Computed values

NiSi2 (nickel silicide), thin (111)-oriented layer, around 9 angstroms thick, outermost silicon swapped out for copper by GGA-PBEsol → mean nearest-neighbour distance 2.242 Å, distance between the outermost atomic planes 7.269 Å, substituent–host nearest-neighbor distance in the film 2.326 Å
RuCo5Al6 (space group P4/mmm), Fe substituting for Co (site 1 of 3), 1 in 10 by GGA-PBE → a-axis lattice constant 4.079 Å, c-axis length 8.633 Å, average distance from the impurity site to the 8 nearest atoms 2.473 Å, relative change in volume per atom 0.086 %